CoNiPd2Si8 (space group No. 47)
functional: PBEsol
density of states within about 0.4 eV of the Fermi level: 0.275 states/eV per atom
energy of mixing from CoNi3Si8 and CoPd3Si8 in the Pmmm structure: 10.24 meV/atom

Li3Ag3Cl5Br (space group No. 156), neutral interstitial Ag, 36-atom cell, from the pure elements
functional: PBE
remark: doubtful: it includes the strain energy of another functional's geometry
defect formation energy: 2.29 eV